Simulation summary

According to DFT (PBEsol), potarite (PdHg) (after r2SCAN structural relaxation) has a ballistic conductance per unit area across the (001) plane of 0.765 ×10¹⁵ S/m², a ballistic conductance per unit area across the (100) plane of 0.589 ×10¹⁵ S/m², a ballistic conductance per unit area across the (110) plane of 0.492 ×10¹⁵ S/m², a ballistic conductance per unit area across the (101) plane of 0.589 ×10¹⁵ S/m² and a ballistic conductance per unit area across the (111) plane of 0.577 ×10¹⁵ S/m². According to transition-state theory on rev-vdW-DF2//r2SCAN+rVV10, the etch step (*Si)GeH3 + *Si-H → *Si + *Si + GeH4(g) (GeH4 leaving, with a neighbour's H; once the site has reacted with 2 H2) on hydrogen-passivated Si0.5Ge0.5(100)-2×1 surface with a single H bonded to every dimer atom (at the Ge atom initially coordinated to three H at 1.53, 1.53 and 1.54 Å and one Si at 2.39 Å, breaking the 2.39 Å bond, 1.22 nm² supercell) (remark: r2SCAN+rVV10 missed its lab check on barriers; one random arrangement of the alloy) has a log10(k/s⁻¹) for barrier crossing at 25 °C of -18.8, a log10(k/s⁻¹) for barrier crossing at 250 °C of -4.8 and a log10(k/s⁻¹) for barrier crossing at 600 °C of 2.8. At the HSE06 (partly with r2SCAN force constants) + T-matrix and Boltzmann transport level, boron incorporated on the beryllium sublattice (B_Be) in alpha-BeO (q = +1, defect density 1×10²⁰ cm⁻³, RTA at 300 K, without phonon-carrier scattering) (remark: the same calculation in r2SCAN missed its lab check on dopants that give free carriers; the defect's scattering is probably a little low) shows a frequency at which the cumulative κL reaches 50% of its total of 8.7 THz and a phonon mean free path Λ corresponding to a normalized cumulative thermal conductivity of 50% of 77 nm. At the r2SCAN-D4//ωB97X-D3(BJ) level, gaseous InMe2(vinyl) (name: dimethyl(vinyl)indium) (remark: not checked against measurements) shows a vertical ionization potential of 8.67 eV, an adiabatic ionization energy of 7.85 eV, an adiabatic electron affinity (AEA) of 0.47 eV and a vertical detachment energy of the anion of 1.14 eV. According to DFT-LDA, monoclinic (P21/c) ZrO2 with Ga on 12.5% of the cation sites and compensating vacancies on 3.12% of the O sites (clamped to the polar phase's (001) plane at +2% biaxial strain, in its own lowest orientation, one quasi-random Zr28Ga4O62 cell) (remark: not checked against measurements) has an orientationally averaged static dielectric constant, clamped cell of 19.7, an εr,⊥ (static, clamped), long axis and twofold axis in the film's plane of 21.9, a direction-averaged optical permittivity of 5.17, a lowest principal clamped static permittivity ε^S of 16.7, an intermediate principal static κ at fixed strain of 20.2 and a highest principal static relative permittivity at constant strain of 22.0. At the optB88-vdW//rev-vdW-DF2 level, CH3NCH2 adspecies on the Al termination of CuAl2(001) (theta phase) (remark: the same calculation in rev-vdW-DF2 missed its lab check) shows a surface binding energy of the adsorbate, Eb (negative if bound) of -2.46 eV and a formation energy referenced to gas-phase CH4, NH3 and H2 of 0.59 eV. At the HSE06 on r2SCAN geometries level, the recoil ejection of Cl from the surface of chlorinated monoclinic HfO2(-111), with 2.3 terminal Cl and 6.9 bridging Cl per nm² (kick 25° from the outward normal at a random open azimuth to the Cl atom, which has 1 Cl-Hf bond to the surface and is outermost, 1.31 nm² cell at 0 K) (remark: not checked against measurements) shows an energy to remove a neutral Cl atom to infinity without relaxation of 5.23 eV. At the PBEsol on rescaled r2SCAN geometries level, a free-standing 0.48 nm diameter [2-1-10] nanowire of MoP [P-6m2] (4 atoms per repeat, as Mo2P2) shows a density of states at the Fermi level of 1.34 states/(eV atom). According to transition-state theory on optB88-vdW//r2SCAN+rVV10 (no better than guessing on published processes), the initial uptake of bis(ethylcyclopentadienyl)ruthenium after the inhibitor bis(dimethylamino)dimethylsilane (100 Pa; a layer with a one-molecule gap in each cell wherever it stays, which leaves SiOCH with none) on uncovered Ru(0001) compared with a SiOCH surrogate, methylated amorphous SiO2 carrying 2.8 Si-bound CH3 and 1.4 OH per nm² (precursor partial pressure 10 Pa) (remark: r2SCAN+rVV10 missed its lab check on sticking probabilities; first steps on ideal surfaces, not a film's selectivity; one patch of a glass that a learned potential made; the slab may have a lower form; this approach missed its lab check on selectivity; uptake on Ru(0001) may be too high; uptake on SiOCH may be too high) has a log10 of the uptake rate ratio of Ru(0001) to SiOCH at 250 °C of 14.7 and a log10 of the uptake rate ratio of Ru(0001) to SiOCH at 350 °C of 12.3. At the HSE06 on r2SCAN geometries level, an In atom (neighbours O at 2.07, 2.15, 2.15, 2.20, 2.23 and 2.31 Å; nearest metal Ga at 2.99 Å; 4.33 Å from the defect) at interstitial H (charge 0; as H on metal; nearest metals Zn at 1.7 Å, Zn at 1.9 Å, In at 2.7 Å, Ga at 2.9 Å and Ga at 3.1 Å) in amorphous InGaZnO4 (cooled at 270 K/ps) (remark: a learned potential made the glass; the structure isn't a minimum in HSE06; this form is never the stable one in HSE06) shows a local s spin magnetization inside the PAW sphere of -0.001 electrons, a p-projected spin density integrated over the atomic PAW sphere of 0.001 electrons and a local d spin magnetization in the PAW sphere of 0.001 electrons. According to r2SCAN+rVV10, atomic H adsorbed on GaN(0001), with three Cl for every four top Ga atoms (surface coverage 0.95 /nm²) (remark: the slab has an unscreened polarization field; a bond of the surface opens) has a substrate deformation energy E_def,sub of 2.09 eV, an interaction energy between the deformed adsorbate and the deformed surface of -3.00 eV, an E_ads,nl (nonlocal dispersion part of the adsorption energy) of 0.00 eV, a change in zero-point energy upon adsorption of 0.29 eV and a maximum adsorbate vibrational wavenumber (harmonic approximation) of 3042 cm⁻¹. According to rev-vdW-DF2, nitrogen adatom on fluorine-precovered iridium (111) (13.6 × 10¹⁴ F atoms/cm²) (surface cell area 1.03 nm²) (remark: this method missed its lab check on clean surfaces) has a formation energy with NH3(g) and H2(g) as reference states of 1.66 eV and a shift in adsorption energy vs. the clean surface (positive if weaker) of 1.16 eV. According to r2SCAN meta-GGA, interstitial F in Cu [Fm-3m] (most stable site, F next to 6 Cu) has an energy quantum of the softest of the three localised fluorine vibrations with the host held fixed of 39 meV, an intermediate ħω of the three localized F modes in a rigid host lattice of 39 meV and a ħω_max of the three F modes (fixed host) of 39 meV. At the r2SCAN+rVV10 level, HF adsorbed on the clean InAs(110) surface (molecularly adsorbed at 0.64 per nm²) shows a min. d(F–In), adsorbate F to surface In of 2.54 Å and a largest-magnitude change in F-H bond length on adsorption (signed) of 0.037 Å. According to B2GP-PLYP-D3(BJ)//ωB97X-D3(BJ), gaseous SiF2BrI (name: bromodifluoroiodosilane) (remark: not checked against measurements) has an adiabatic electron affinity (AEA) of 1.10 eV and a vertical detachment energy of the anion of 2.73 eV. At the r2SCAN+rVV10//rev-vdW-DF2 level, SiHN(C(CH3)(NCH3))(CH3) adsorbed on Co(0001) (remark: the same calculation in rev-vdW-DF2 missed its lab check) shows a formation energy relative to CH4(g), NH3(g), SiH4(g) and H2(g) of 2.80 eV. According to r2SCAN meta-GGA, rhenium incorporated on the zirconium sublattice (Re_Zr) in monoclinic ZrO2 (μ_tot(q = +1) = 2 μB, μ_tot(q = 0) = 3 μB) (remark: a lower electronic state was found; such barriers missed their lab check, and real ones can be far lower) has an activation barrier for capture of an electron at charge +1, Marcus model of 0.02 eV. According to transition-state theory on optB88-vdW//r2SCAN+rVV10, the reaction Si-H* + BuSH → Si-SBu* + H2 (BuSH = butanethiol) on β-Si3N4(0001) with Si-H and NH surface densities of 6.0 and 6.0 nm⁻² (surface cell area 1.50 nm², p = 10 Pa) (remark: not checked against measurements) has a log10 of the first-order rate constant for desorption of the gaseous product in s⁻¹ at 250 °C of 12.6. According to scalar-relativistic r2SCAN, a two-atom system of uncharged Te and Ir in free space (lowest electronic state found, classical scattering, repulsive part of the potential, vs. center-of-mass energy) (remark: not checked against measurements) has a momentum-transfer cross section at 100 eV of 5.67 Å², a momentum-transfer cross section at 300 eV of 3.78 Å², a momentum-transfer cross section at 1000 eV of 2.19 Å² and a momentum-transfer cross section at 3000 eV of 1.23 Å². At the PBE0-D3(BJ) level, the gas-phase reaction BMe2(CF3) → BMe(CF3) + Me (remark: not checked against measurements) shows a DH_298 (bond dissociation enthalpy) of 441.3 kJ mol⁻¹ and a ΔS of reaction at T = 298 K and p = 1 bar of 160 J/(mol K). At the rev-vdW-DF2//r2SCAN+rVV10 level, the reaction [C4H9S]* + Ru(EtCp)2 → EtCp* + [C4H9S]Ru(EtCp) (Ru(EtCp)2 = bis(ethylcyclopentadienyl)ruthenium) at a full inhibitor layer of butanethiol (bound by BuSH + OH* → C4H9S* + H2O; 5.7 per nm²) on wurtzite CoO(0001) with 5.7 bridging OH per nm² (a model of cobalt's native oxide) (1.40 nm² cell) (remark: not checked against measurements; a structure isn't fully relaxed; from a constrained structure, not a true saddle; this method nearly closes the oxide's gap) shows a transition-state energy referenced to the reactants at infinite separation of 9.42 eV and an activation barrier relative to the adsorbed state of 9.87 eV. At the harmonic transition-state theory on r2SCAN+rVV10//rev-vdW-DF2 level, *CH2CHCHC → *CHCHCHC + *H over Ru(10-11) (remark: the same calculation in rev-vdW-DF2 missed its lab check on barriers) shows a base-10 logarithm of the forward reaction rate constant in s⁻¹ at 200 °C of 9.8, a base-10 logarithm of the forward reaction rate constant in s⁻¹ at 300 °C of 10.4, a base-10 logarithm of the forward reaction rate constant in s⁻¹ at 400 °C of 10.9 and a common logarithm of the rate constant of the back reaction in s⁻¹ per site, at 300 °C and unit coverages of 4.9. According to CCSD(T)//ωB97X-D3(BJ), the gas-phase dissociation SiMe(NHMe) → Si(NHMe) + CH3 (remark: not checked against measurements) has a bond dissociation energy (BDE) at 0 K of 3.10 eV. At the PBE0-D3(BJ)//ωB97X-D3(BJ) level, Br⁺ fragment ion production via e⁻ + NiHBr → NiH + Br⁺ + 2e⁻ in the gas phase (remark: not checked against measurements) shows a thermodynamic threshold energy at 0 K of 14.69 eV.